interstitial O at the asymmetric 48.9° Σ51 (1 -4 0)/(-10 -2 7) grain boundary in bcc Mo, site no. 102 of 121 in order of increasing energy from a machine-learning potential, 0.81 solutes per nm² by PBEsol + Landauer transport (remark: the same calculation in r2SCAN missed its lab check on pure metals' clean boundaries) -> specific resistance added to the clean boundary's 0.048 fΩ m², specific resistance 1.03 fΩ m², mean electron reflection probability (incident from the (1 -4 0) grain) 57.4 %, mean electron reflection probability (incident from the (-10 -2 7) grain) 55.2 %, Landauer conductance per area 0.5472 ×10¹⁵ S/m²
C at the asymmetric 22° grain boundary (10 -9 -1 7)/(5 -11 6 7) in hcp Ru, lowest arrangement found, 6.75 solute atoms per nm² by r2SCAN + Landauer transport (remark: this method missed its lab check on pure metals' clean boundaries) -> specific resistance added to the clean boundary's 0.093 fΩ m², specific resistance 0.755 fΩ m², mean electron reflection probability (incident from the (10 -9 -1 7) grain) 54.0 %, mean electron reflection probability (incident from the (5 -11 6 7) grain) 55.1 %, Landauer conductance per area 0.7225 ×10¹⁵ S/m²
Mn at the interface of a Σ13 (431)[-111] symmetric tilt bicrystal of fcc Cu, on Cu sites, solute coverage 3.07 atoms/nm² by r2SCAN + Landauer transport (remark: this method missed its lab check on pure metals' clean boundaries; the functionals differ widely on the added resistance; what a magnetic solute adds depends strongly on the functional; may not be converged) -> specific resistance added to the clean boundary's 0.042 fΩ m², specific resistance 0.184 fΩ m², mean electron reflection probability 17.5 %, Landauer conductance per area 0.9538 ×10¹⁵ S/m²
Cu substituting for Al at the Σ5 (310)[001] symmetric tilt grain boundary in CsCl-type NiAl, 3.86 solute atoms per nm² by r2SCAN + Landauer transport (remark: this method missed its lab check on pure metals' clean boundaries; may not be converged) -> specific resistance added to the clean boundary's -0.021 fΩ m², specific resistance 0.554 fΩ m², mean electron reflection probability 35.6 %, Landauer conductance per area 0.6438 ×10¹⁵ S/m²
CsCl-type RuAl Σ3 (112)[1-10] symmetric tilt boundary with Ti replacing Al, 4.59 solute atoms/nm² by PBEsol + Landauer transport (remark: the same calculation in r2SCAN missed its lab check on pure metals' clean boundaries; may not be converged) -> specific resistance added to the clean boundary's 0.095 fΩ m², specific resistance 0.717 fΩ m², mean electron reflection probability 49.5 %, Landauer conductance per area 0.6903 ×10¹⁵ S/m²